Simulation summary

[LAK on r²SCAN geometries] amorphous InGaZnO4 (cooled at 270 K/ps), O atom (neighbours In at 2.03 Å (which has 5 O), In at 2.04 Å (5 O), In at 2.36 Å (6 O); 3.99 Å from the defect) at an O vacancy (charge 0; the missing O was bonded to 1 In, 1 Ga and 2 Zn; nearest metals In at 1.6 Å, Zn at 1.8 Å, Ga at 2.3 Å, Zn at 2.8 Å and Ga at 3.4 Å) (remark: such values missed their lab check; a learned potential made the glass): ¹⁷O QCC (C_Q) = 3.61 MHz, quadrupolar asymmetry = 0.35